| compound | case | theory | remark | C_Q (e²qQ/h) of ¹⁷O [MHz] |
|---|---|---|---|---|
| melt-quenched amorphous InGaZnO4 (quench rate 270 K/ps) | O atom (bonded to 2 Ga and 1 Zn at 1.86 to 1.92 Å), defect-free, quenched sample 6 | LAK on r2SCAN geometries | such values missed their lab check; a learned potential made the glass | 4.15 |